Simulation summary

[PBE+D3(BJ)] Bi4O4Cl3Br [#38], neutral native Bi interstitial (Bi_{i}), calculated in a cell of 24 atoms: total spin magnetic moment of the cell = 1 μB, largest atomic spin magnetic moment = 0.428 μB
[PBE+D3(BJ)] InAlN2 [P3m1], C substituting for N (site 5 of 6), 5.56% C (remark: doubtful): total spin magnetic moment of the cell = 0.008 μB, largest atomic spin magnetic moment = 0.002 μB
[DFT-r2SCAN] ScGa4Al3N8 (scandium gallium aluminum nitride) [#6], neutral vacancy on the Al sublattice (V_{Al}) (site 3 of 3), calculated in a cell of 32 atoms: total spin magnetic moment of the cell = 3.001 μB, largest atomic spin magnetic moment = 0.559 μB
[DFT-PBEsol] cubic ZrO2, neutral Li at an interstitial site (Li_{i}), calculated in a cell of 24 atoms (remark: doubtful): total spin magnetic moment of the cell = 0.013 μB, largest atomic spin magnetic moment = 0.001 μB
[DFT-PBE] In3Al2As4Sb [#8], Si incorporated on the Al sublattice (Si_{Al}) (next to 4 As), 1 in every 6 substituted (remark: doubtful): total spin magnetic moment of the cell = 0.483 μB, largest atomic spin magnetic moment = 0.062 μB
[PBE+U+D3] Mg5Zn2O7 (magnesium zinc oxide) [#12], Cu incorporated on the Mg sublattice (Cu_{Mg}) (site 1 of 3), 20% Cu substitution: total spin magnetic moment of the cell = 1 μB, largest atomic spin magnetic moment = 0.678 μB
[DFT (LDA)] SnGeSiN4 [Pm], neutral Sn vacancy (site 1 of 2), 28-atom cell: total spin magnetic moment of the cell = 3.999 μB, largest atomic spin magnetic moment = 0.799 μB
[DFT-r2SCAN] Al5P4As [#160], S incorporated on the P sublattice (S_{P}) (site 1 of 4), 1 in every 12 substituted (remark: doubtful): total spin magnetic moment of the cell = 0.111 μB, largest atomic spin magnetic moment = 0.010 μB